DFT results

| Crystal | Symmetry | Theory | Result |
|---|---|---|---|
| BaAuGa2 | Cmcm, orthorhombic | DFT (r2SCAN) | plasma frequency 4.30 eV; rms Fermi velocity 6.68 ×10⁵ m/s; resistivity times mean free path 18.6 ×10⁻¹⁶ Ω m²; lowest plasma frequency 3.37 eV; highest plasma frequency 4.96 eV; resistivity times mean free path along best axis 14.6 ×10⁻¹⁶ Ω m² |
| Sr8BiSb3I4 | R-3m, rhombohedral | r²SCAN+rVV10 | nearest neighbours (Sr–Sb) 3.25 Å; nearest neighbours (Sr–Bi) 3.27 Å; nearest neighbours (Sr–I) 3.56 Å |
| BaLu2PdO5 | P4/mbm, tetragonal | DFT (r2SCAN) | distance to the next valence band 0.00 eV |
| Ti4TaMo | C2/m, monoclinic | DFT (r2SCAN) | states at the Fermi level 1.19 per eV per atom |
| K4NaAuP2 | P63/mmc | r²SCAN+rVV10 | energy of formation -0.45 eV/atom |
| CuGa | P6/mmm, hexagonal | DFT (r2SCAN) | shear modulus 49.7 GPa; Young's modulus 129 GPa; Poisson ratio 0.30; density 7.35 g/cm³; hydrostatic bulk modulus 108 GPa; universal anisotropy index 0.27 |
| GeAsTe3 | P2_1/m, monoclinic | r²SCAN+rVV10 | reflectance (450 nm) 62 %; reflectance (550 nm) 58 %; reflectance (633 nm) 56 %; reflectance (650 nm) 56 % |
| Y4ScAg | P4/mmm | DFT (r2SCAN) | absorption of a small sphere in water (400 to 700 nm) 21 μm²/μm³; absorption of a small sphere in water (700 to 1350 nm) 7.0 μm²/μm³ |
| Ta4GaSi | I422, tetragonal | DFT (r2SCAN) | states at Fermi level with spin-orbit coupling 0.54 per eV per atom |
| Mg6InSn12 | R-3, rhombohedral | DFT (r2SCAN) | nearest neighbours (Mg–Sn) 3.04 Å; nearest neighbours (In–Sn) 3.13 Å |
| Sc2Ni3Zn2 | R-3m, rhombohedral | DFT (r2SCAN) | absorption of a small sphere in water (400 to 700 nm) 17 μm²/μm³; absorption of a small sphere in water (700 to 1350 nm) 7.2 μm²/μm³ |
| AcSeF | P6_3/mmc, hexagonal | DFT (r2SCAN) | elastic constant (C11) 157 GPa; elastic constant (C12) 71.9 GPa; elastic constant (C13) 40.8 GPa; elastic constant (C33) 107 GPa; elastic constant (C44) 42.8 GPa |
| RbK5Te3 | C2/c, monoclinic | r²SCAN+rVV10 | mean Bader basin volume (Rb) 32.4 Å³; mean Bader basin volume (K) 25.8 Å³; mean Bader basin volume (Te) 71.4 Å³ |
| Y3CoNi8 | R-3m | DFT (r2SCAN) | net moment 0.23 μB/atom |
| Sr2Ga3Al4Si | P-4m2 | DFT (r2SCAN) | wavelength (dip in reflectance) 720 nm; reflectance (dip in reflectance) 52 % |
| C4H8N2O2S | P-1, triclinic | r²SCAN+rVV10 | electron mass (at 8° from the normal to the bc plane) 2.7 m_e; electron mass (at 8° from b) 3.8 m_e; electron mass (at 4° from the normal to the ab plane) 38 m_e |